Calculated properties

[r2SCAN meta-GGA] Zr3Al2 intermetallic (space group P42/mnm), (100) surface plane, top layer half a layer of Zr, then 2 Al: outward shift δz of outer Zr atoms with respect to mid-slab = -0.32 angstrom
[r²SCAN+U] magnesium nickel oxide (MgNi2O3) (space group Immm), (101) surface plane, top layer NiO, then MgO: outward shift δz of outer Ni atoms with respect to mid-slab = -0.08 angstrom, outward shift δz of outer O atoms with respect to mid-slab = -0.03 angstrom